{"compound": "CH3CH2C adsorbed on Ru(0001)", "method": "rev-vdW-DF2", "remark": "this method missed its lab check", "formation energy relative to CH4(g) and H2(g) [eV]": 1.32}